DFT results

compound & symmetry & functional & energy relative to the Cmc21 phase [meV per atom] \\
\hline
tin monoxide & No. 31 & rev-vdW-DF2 & -39.29 \\